When V_O in low-density a-InGaZnO₄ (5.53 g/cm³) (168-atom model no. 1) is calculated with HSE06 (relaxed in HSE06) (remark: a learned potential made the glass; not checked against measurements), the minimax barrier for long-range diffusion starting at the lowest-energy site, charge state +2 is 1.51 eV.